Computed values

Crystal	System	Theory	Remark	Initial-state chemical shift of the Zn 1s binding energy from its mean in the defect-free film [eV]	ΔE_B(Zn 1s, initial state) with respect to the same site in the defect-free cell [eV]
non-crystalline InGaZnO4	Zn atom (bonded to 5 O; to 6 O without the defect; 2.43 Å from the defect) at an O vacancy (charge +2; the missing O was bonded to 2 In, 1 Ga and 1 Zn; nearest metals In at 2.3 Å, Zn at 2.4 Å, In at 2.5 Å, Ga at 2.8 Å and Zn at 3.3 Å)	DFT-r2SCAN	not checked against measurements; a learned potential made the glass; without the cell's charged background, about 0.2 eV higher per unit of positive charge; with the core hole its sign may differ	-0.01	0.47
amorphous In-Ga-Zn-O (In:Ga:Zn = 1:1:4)	Zn atom (bonded to 4 O; 3.58 Å from the defect) at an O vacancy (charge 0; the missing O was bonded to 1 In, 1 Ga and 1 Zn; nearest metals Ga at 1.4 Å, In at 1.8 Å, Zn at 2.5 Å, In at 3.5 Å and In at 3.5 Å)	DFT-r2SCAN	not checked against measurements; a learned potential made the glass; with the core hole its sign may differ	0.51	0.04
amorphous In-Ga-Zn-O (In:Ga:Zn = 5:1:6)	Zn atom (bonded to 4 O; 3.53 Å from the defect) at an O vacancy holding two H (charge +2; as one H on metal and a hydroxyl; the missing O was bonded to 2 In and 1 Ga; nearest metals Ga at 1.7 Å, In at 2.1 Å, Zn at 3.2 Å, In at 3.3 Å and Zn at 3.4 Å)	DFT-r2SCAN	not checked against measurements; a learned potential made the glass; without the cell's charged background, about 0.2 eV higher per unit of positive charge; with the core hole its sign may differ	0.30	0.10
amorphous In-Ga-Zn-O (In:Ga:Zn = 2:1:1)	Zn atom (bonded to 3 O; 3.93 Å from the defect) at interstitial H (charge +1; as a hydroxyl; nearest metals Zn at 2.4 Å, Ga at 2.5 Å, In at 2.6 Å, In at 2.7 Å and In at 2.7 Å)	DFT-r2SCAN	not checked against measurements; a learned potential made the glass; without the cell's charged background, about 0.2 eV higher per unit of positive charge; with the core hole its sign may differ	0.53	0.03
amorphous indium zinc oxide with an atomic In:Zn ratio of 1:5	Zn atom (bonded to 4 O; 3.36 Å from the defect) at interstitial H (charge -1; as H on metal; nearest metals Zn at 1.6 Å, In at 2.1 Å, Zn at 2.6 Å, Zn at 3.2 Å and Zn at 3.2 Å)	DFT-r2SCAN	not checked against measurements; a learned potential made the glass; usually not the lowest form at this charge; without the cell's charged background, about 0.2 eV higher per unit of positive charge; with the core hole its sign may differ	0.01	-0.06
amorphous In-Zn oxide (In:Zn = 1:3)	Zn atom (bonded to 3 O and 1 H; to 4 O without the defect; 1.81 Å from the defect) at an O vacancy holding two H (charge +2; as one H on metal and a hydroxyl; the missing O was bonded to 1 In and 3 Zn; nearest metals Zn at 2.0 Å, Zn at 2.3 Å, Zn at 2.4 Å, In at 2.4 Å and Zn at 3.2 Å)	DFT-r2SCAN	not checked against measurements; a learned potential made the glass; without the cell's charged background, about 0.2 eV higher per unit of positive charge; with the core hole its sign may differ	0.73	0.89
amorphous indium zinc oxide with an atomic In:Zn ratio of 1:2	Zn atom (with a share of the trapped electrons; neighbours O at 1.99, 2.06 and 2.18 Å; nearest metal Zn at 2.65 Å; 3.79 Å from the defect) at interstitial H (charge -1; as a hydroxyl; nearest metals Zn at 2.4 Å, In at 2.4 Å, In at 2.8 Å, Zn at 3.0 Å and In at 3.0 Å)	DFT-r2SCAN	not checked against measurements; a learned potential made the glass; it may ionize in a larger cell; metals trap two of the electrons, and in HSE06 such forms are almost never as stable as charge +1; without the cell's charged background, about 0.2 eV higher per unit of positive charge; with the core hole its sign may differ	1.20	0.80
amorphous In-Ga-Zn-O (In:Ga:Zn = 3:1:1)	Zn atom (bonded to 5 O; 3.74 Å from the defect) at interstitial H (charge -1; as H on metal; nearest metals In at 1.9 Å, In at 1.9 Å, Ga at 2.7 Å, Zn at 3.0 Å and Zn at 3.0 Å)	DFT-r2SCAN	not checked against measurements; a learned potential made the glass; usually not the lowest form at this charge; includes a lasting rearrangement of the glass; without the cell's charged background, about 0.2 eV higher per unit of positive charge; with the core hole its sign may differ	-0.24	-0.03
amorphous In-Ga-Zn-O (In:Ga:Zn = 1:3:2)	Zn atom (bonded to 4 O; 3.52 Å from the defect) at interstitial H (charge -1; as H on metal; nearest metals Zn at 1.9 Å, In at 1.9 Å, Ga at 2.6 Å, In at 2.8 Å and Zn at 2.8 Å)	DFT-r2SCAN	not checked against measurements; a learned potential made the glass; usually not the lowest form at this charge; includes a lasting rearrangement of the glass; without the cell's charged background, about 0.2 eV higher per unit of positive charge; with the core hole its sign may differ	0.01	0.11
amorphous indium zinc oxide with an atomic In:Zn ratio of 1:1	Zn atom (bonded to 4 O; 3.72 Å from the defect) at interstitial H (charge -1; as a hydroxyl; nearest metals In at 2.7 Å, In at 2.7 Å, In at 2.9 Å, In at 3.1 Å and Zn at 3.1 Å)	DFT-r2SCAN	not checked against measurements; a learned potential made the glass; it may ionize in a larger cell; metals trap two of the electrons, and in HSE06 such forms are almost never as stable as charge +1; includes a lasting rearrangement of the glass; without the cell's charged background, about 0.2 eV higher per unit of positive charge; with the core hole its sign may differ	0.20	0.03
amorphous In-Ga-Zn-O (In:Ga:Zn = 2:3:1)	Zn atom (bonded to 4 O; 3.35 Å from the defect) at an O vacancy holding one H (charge +1; as H on metal; the missing O was bonded to 1 In and 2 Ga; nearest metals Ga at 2.0 Å, In at 2.0 Å, Ga at 2.4 Å, Ga at 3.5 Å and Zn at 3.5 Å)	DFT-r2SCAN	not checked against measurements; a learned potential made the glass; without the cell's charged background, about 0.2 eV higher per unit of positive charge; with the core hole its sign may differ	-0.09	-0.01
amorphous In-Ga-Zn-O (In:Ga:Zn = 3:1:2)	Zn atom (bonded to 4 O; 3.39 Å from the defect) at an O vacancy holding two H (charge +2; as one H on metal and a hydroxyl; the missing O was bonded to 2 In and 1 Ga; nearest metals In at 2.1 Å, In at 2.4 Å, Ga at 2.4 Å, Ga at 3.2 Å and Zn at 3.5 Å)	DFT-r2SCAN	not checked against measurements; a learned potential made the glass; without the cell's charged background, about 0.2 eV higher per unit of positive charge; with the core hole its sign may differ	-0.13	0.21
amorphous In-Ga-Zn oxide (In:Ga:Zn = 1:3:6)	Zn atom (bonded to 4 O; 3.50 Å from the defect) at an O vacancy holding one H (charge -1; as H on metal; the missing O was bonded to 1 In, 1 Ga and 1 Zn; nearest metals Ga at 2.1 Å, Zn at 2.3 Å, Zn at 3.1 Å, In at 3.4 Å and Zn at 3.5 Å)	DFT-r2SCAN	not checked against measurements; a learned potential made the glass; it may ionize in a larger cell; metals trap two of the electrons, and in HSE06 such forms are almost never as stable as charge +1; without the cell's charged background, about 0.2 eV higher per unit of positive charge; with the core hole its sign may differ	-0.17	-0.10
amorphous In-Ga-Zn-O (In:Ga:Zn = 2:2:1)	Zn atom (neighbours O at 1.90, 2.02, 2.07 and 2.11 Å; nearest metal In at 3.07 Å; 3.83 Å from the defect) at interstitial H (charge +1; as a hydroxyl; nearest metals Ga at 2.2 Å, Ga at 2.5 Å, Ga at 2.7 Å, In at 2.8 Å and Ga at 3.3 Å)	DFT-r2SCAN	not checked against measurements; a learned potential made the glass; without the cell's charged background, about 0.2 eV higher per unit of positive charge; with the core hole its sign may differ	0.13	0.45
amorphous In-Ga-Zn oxide (In:Ga:Zn = 2:1:3)	Zn atom (bonded to 5 O; to 4 O without the defect; 3.57 Å from the defect) at an O vacancy (charge +2; the missing O was bonded to 2 In, 1 Ga and 1 Zn; nearest metals In at 2.2 Å, Ga at 2.3 Å, In at 2.3 Å, Zn at 2.9 Å and Zn at 3.4 Å)	DFT-r2SCAN	not checked against measurements; a learned potential made the glass; includes a lasting rearrangement of the glass; without the cell's charged background, about 0.2 eV higher per unit of positive charge; with the core hole its sign may differ	0.15	-0.08
amorphous In-Ga-Zn-O (In:Ga:Zn = 4:2:3)	Zn atom (bonded to 4 O; 3.55 Å from the defect) at interstitial H (charge -1; as H on metal; nearest metals In at 1.9 Å, Ga at 2.0 Å, Ga at 2.1 Å, Ga at 2.8 Å and Zn at 3.4 Å)	DFT-r2SCAN	not checked against measurements; a learned potential made the glass; usually not the lowest form at this charge; without the cell's charged background, about 0.2 eV higher per unit of positive charge; with the core hole its sign may differ	-0.04	-0.07